Computed values

Q: What does r2SCAN+rVV10 give for In2S2Se quintuple layer of α-In2Se3 type (Se-In-S-In-S from the top) (polar structure (tetrahedral metal below), homogeneous reversal with the lattice fixed, starting from tetrahedral metal below and octahedral above, s is the all-atom path length) (remark: not checked against measurements)?
A: The energy relative to the start at s = 4.89 Å is -1.0 meV per 5-atom cell.